Calculated properties

Q: What does RPBE ΔSCF on r2SCAN+rVV10 geometries give for a C atom (in C8H10O2Ru; bonded to 2 H, C and Ru; one of 2 alike) of the adsorbed product of the step Ru(dmbd)(CO)3 → Ru(dmbd)(CO)2* + CO* (dmbd = 2,3-dimethylbutadiene) on pristine W(110) (adsorbed at a surface density of 0.88 × 10¹⁴ per cm²) (remark: its lab check passed, but had no case like this; the product may have lower forms)?
A: The C 1s BE (vs. E_F, one-point calibration to experiment) is 283.38 eV.

Q: What does r2SCAN+rVV10//rev-vdW-DF2 give for the reaction cyclo[C(CH3)CH2CH2CHCH]* → MeCpH* + H* on Ir(111) (MeCpH: 1-methylcyclopentadiene) (remark: the same calculation in rev-vdW-DF2 missed its lab check)?
A: The E_a from the adsorbed reactant is 0.22 eV.

Task: estimate the LDA result for Ga:Hf₀.₅Zr₀.₅O₂ in the antipolar Pbca phase, 6.25 cation% Ga, with compensating V_O on 1.56% of O sites (in-plane lattice fixed to the polar phase's (111) plane at 0% biaxial strain, most stable orientation of this phase, one Hf₁₅Zr₁₅Ga₂O₆₃ special quasirandom structure) (remark: not checked against measurements).
Answer: energy relative to the polar orthorhombic Pca2_1 film -4.9 meV per formula unit

Q: What does PBE0-D3(BJ) give for the gas-phase reaction SbH2Ph → SbH2 + Ph?
A: The interatomic distance from antimony to the carbon atom of the leaving ligand in the reactant is 2.146 Å, the Wiberg-Mayer bond order to the leaving group (total) is 0.93, the k_rel (relaxed force constant) of the bond undergoing dissociation is 221 N/m, the net charge on the dissociating ligand in the undissociated reactant from Bader analysis is -0.36 e and the vertical electronic dissociation energy (unrelaxed fragments) is 292 kJ/mol.

Task: estimate the r2SCAN ΔSCF on r2SCAN+rVV10 geometries result for a Mo atom (bonded to H and 5 Cl, and to Ti of the surface) of intact adsorbed MoCl5 on TiN(111) with a mixed O/OH termination (O:OH = 2:1) filling all sites of the next N layer (adsorbed at a surface density of 1.08 × 10¹⁴ per cm²) (remark: not checked against measurements; an idealized termination; may be in another magnetic state; a bond of the surface opens; less sure for a transition metal in a compound).
Answer: Mo 3d5/2 binding energy plus the adsorbate-free surface's work function minus the 3d5/2 binding energy of Mo bonded to 6 C in gaseous molybdenum hexacarbonyl -3.15 eV, initial-state part of the Mo 3d5/2 shift (relative to Mo bonded to 6 C in gaseous hexacarbonylmolybdenum, after adding the adsorbate-free surface's work function) 0.46 eV and final-state (screening) part of the Mo 3d5/2 shift (relative to Mo bonded to 6 C in gaseous hexacarbonylmolybdenum, after adding the adsorbate-free surface's work function) -3.61 eV

Task: estimate the r2SCAN result for a Zn atom (bonded to 4 O at 1.90 to 2.31 Å) in melt-quenched amorphous InGaZnO₄ (quench rate 270 K/ps) (defect-free quenched configuration #8) (remark: such values missed their lab check; a learned potential made the glass).
Answer: ⁶⁷Zn C_Q -33.2 MHz and quadrupolar asymmetry parameter η_Q 0.77

As measured, YAs (Fm-3m) has a = 5.796 Å (NaCl structure).
Task: estimate the r2SCAN result for NaCl-type YAs.
Answer: lattice parameter a 5.824 Å

Q: What does ωB97M-V//PBE0-D3(BJ) give for the gas-phase reaction BMe2(OSiH3) → BMe2 + OSiH3 (remark: not checked against measurements)?
A: The BDE_298 is 626.5 kJ/mol, the ΔG_rxn at 298 K and 1 bar is 576 kJ/mol, the ΔG_rxn at 500 K and 1 bar is 540 kJ/mol and the ΔG_rxn at 700 K and 1 bar is 504 kJ/mol.

Task: estimate the HSE06-D3(BJ)//r2SCAN+rVV10 result for bis(ethylcyclopentadienyl)ruthenium adsorbed on a full inhibitor layer of bis(dimethylamino)dimethylsilane (bound by SiMe2(NMe2)2 + H* → SiC4H12N* + C2H7N; 2.0 per nm²) on β-Si₃N₄(0001) slab carrying 6.0 OH and 6.0 NH surface groups per nm² (in-plane cell area 1.50 nm²) (remark: not checked against measurements; the slab has a lower form).
Answer: molecular ΔE_ads (negative for binding) -0.67 eV

Task: estimate the RPBE//r2SCAN+rVV10 result for an inhibitor layer of 1-octanethiol (bound by OctSH → C8H17S* + ½ H2) on bare Ru(0001) (1.57 nm² cell) (remark: r2SCAN+rVV10 missed its lab check on layers' densities and losses).
Answer: mean reaction energy of the molecules added between 0 and 0.6 per nm² -0.96 eV, mean reaction energy of the molecules added between 0.6 and 1.3 per nm² -0.93 eV, mean reaction energy of the molecules added between 1.3 and 1.9 per nm² 0.05 eV, mean reaction energy of the molecules added between 1.9 and 2.5 per nm² -1.21 eV, mean reaction energy of the molecules added between 2.5 and 3.2 per nm² -1.17 eV and mean reaction energy of the molecules added between 3.2 and 3.8 per nm² -0.90 eV

Q: What does r2SCAN on r2SCAN+rVV10 geometries give for a surface Si atom (bonded to 4 Ni and Si, and to W of the adsorbate; 0.1 Å above the adsorbate-free surface's top heavy atom) beside reacted WF6 (split into F5W (on Si) and F (on Si)) on bare Pnma-NiSi(010) (shortest cell edge along b) (adsorbed at a surface density of 0.89 × 10¹⁴ per cm²) (remark: the thin slab distorts; the surface is metastable, as it has a lower form; other products may be lower)?
A: The atoms-in-molecules (AIM) charge on Si in the ground state is 0.40 e and the q_Bader(Si) with the core hole (hole charge included) is -0.50 e.

Q: What does rev-vdW-DF2 give for the reaction Ti(C6H6)2(g) + 2 SiH3N(CH3)2(g) → TiSi2(s) + 2 C6H6(g) + 2 CH3NCH2(g) + 4 H2(g) (remark: this method missed its lab check, putting depositions too far uphill)?
A: The electronic energy of reaction is 1.01 eV, the reaction Gibbs energy at 200 °C with all gaseous species at partial pressures of 1 bar is -2.36 eV, the reaction Gibbs energy at 300 °C with all gaseous species at partial pressures of 1 bar is -2.97 eV and the reaction Gibbs energy at 400 °C with all gaseous species at partial pressures of 1 bar is -3.58 eV.

Q: What does HSE06 give for Cl on S's site beside a vacancy of S across the layer in free-standing monolayer 2H-WS2 (remark: the spin is unsure; such sites, shapes and spins missed their lab check)?
A: The total spin moment, charge state -1 is 2 Bohr magnetons.

Task: estimate the transition-state theory on rev-vdW-DF2//r2SCAN+rVV10 result for the reaction triazole* → triazole at a full inhibitor layer of 1,2,4-triazole (bound by triazole + OH* → C2H2N3* + H2O; 2.7 per nm²) on amorphous Al2O3 with 7.2 OH per nm² (1.11 nm² cell) (remark: r2SCAN+rVV10 missed its lab check on layers' densities and losses; one patch of a glass that a learned potential made; the saddle may be that of another motion; the slab has a lower form).
Answer: Arrhenius activation energy for the forward reaction (250 °C) 0.90 eV, 250 °C rate constant in the forward direction, as log10(k/s⁻¹) 5.0 and log10 of the backward rate constant (s⁻¹) at 250 °C 11.4

Task: estimate the r2SCAN-D4//ωB97X-D3(BJ) result for gaseous WF(OH) (name: fluoro(hydroxo)tungsten) (remark: the singlet is spin-contaminated, so the true gap is probably about twice this; a ground state's spin is unsure).
Answer: ΔE(triplet → singlet) excluding zero-point energy -0.12 eV

Task: estimate the LAK on r2SCAN geometries result for an In atom (bonded to 5 O; 2.98 Å from the defect) at interstitial H (charge +1; as a hydroxyl; nearest metals In at 2.6 Å, In at 2.8 Å, In at 2.8 Å, In at 3.0 Å and Ga at 3.1 Å) in amorphous InGaZnO_x (In/Ga/Zn molar ratio 2/1/1) (remark: such values missed their lab check, which had only other elements; a learned potential made the glass).
Answer: nuclear quadrupole interaction constant C_Q(¹¹⁵In) -192 MHz

Task: estimate the r2SCAN-D4//ωB97X-D3(BJ) result for the gas-phase dissociation SbMe2(iPr) → SbMe(iPr) + CH3 (remark: not checked against measurements).
Answer: BDE at 0 K 2.31 eV

Q: What does transition-state theory on ωB97M-V//r2SCAN+rVV10 give for the reaction O-SiH3* + H2O2 → O-SiH2(OH)* + H2O (oxidant's insertion; following O-H* + SiH3(NiPr2) → O-SiH3* + HNiPr2; the grafted Si is bonded to one O of the surface) on α-cristobalite SiO2(101) with 4.9 single silanols per nm² (1.63 nm² cell) (remark: not checked against measurements)?
A: The base-10 logarithm of the per-site rate (s⁻¹, per free site) of barrier crossing from the gas at 1 Torr and 100 °C is -10.2, the base-10 logarithm of the per-site rate (s⁻¹, per free site) of barrier crossing from the gas at 1 Torr and 200 °C is -8.0, the base-10 logarithm of the per-site rate (s⁻¹, per free site) of barrier crossing from the gas at 1 Torr and 300 °C is -6.5, the base-10 logarithm of the per-site rate (s⁻¹, per free site) of barrier crossing from the gas at 1 Torr and 400 °C is -5.5, the log10[k(100 °C)/s⁻¹], starting from an intermediate is -8.4 and the log10[k(200 °C)/s⁻¹], starting from an intermediate is -4.2.

Q: What does r2SCAN with HSE06 band edges give for B substituting for Zr in monoclinic ZrO₂ [P2₁/c] (for atomic reservoirs at Δμ(B) = 0 eV and Δμ(Zr) = 0 eV, zero being the pure element) (remark: not checked against measurements)?
A: The formation energy at the VBM for charge state +2 is 5.71 eV, the formation energy at the VBM for charge state -1 is 8.23 eV and the defect formation enthalpy with the Fermi energy at midgap is 5.62 eV.

Task: estimate the CCSD(T)//ωB97X-D3(BJ) result for the gas-phase dissociative electron attachment e⁻ + GeBrI3 → GeBrI2⁻ + I (remark: not checked against measurements).
Answer: 0 K thermochemical threshold energy -1.49 eV

Task: estimate the r2SCAN (VASP) result for phosphorus occupying the silicon site at a single Shockley fault with (3,1) stacking on the (0001) plane of SiC [P6₃mc] (polytype 4H, Zhdanov numbers along the outward normal of the Si face, net charge +1) (remark: not checked against measurements; uncertain by about 0.005 eV from the potential step across the fault).
Answer: energy change on moving the guest from a bulk cubic site on its lower-energy side of the polar fault to the site nearest the fault plane (negative if bound) 0.040 eV and energy change on moving the guest from a bulk cubic site on its lower-energy side of the polar fault to the lowest-energy site near the fault (negative if bound) 0.000 eV

Q: What does ωB97M-V/SMD//B3LYP-D4 give for the breaking of the Si–O bond by aqueous H₃PO₄ in a Si(NH₂)₃-OSiH₃ cluster representing silicon oxynitride (3 additional explicit water molecules, 1 M etchant, associative pathway, not the lowest path found) (remark: this method missed its lab check)?
A: The Δ‡G at 25 °C (greatest increase from the reactants or any preceding local minimum) is 116.5 kJ/mol.

Q: What does r2SCAN give for Zn₀.₆₇Mg₀.₃₃O (wurtzite), Sr content 4.17% of cation sites (0 GPa, Zn₃₀Mg₁₆Sr₂O₄₈ quasirandom supercell, single configuration) (remark: not checked against measurements)?
A: The k_t² is 13.3 %.

Task: estimate the r2SCAN+rVV10 result for aniline adsorbed on hydroxylated β-Ga2O3(010), with 5.8 terminal OH and 5.8 bridging OH per nm² (coverage 0.73 per nm², intact) (remark: not checked against measurements).
Answer: E_ads (negative for stable adsorption) -1.23 eV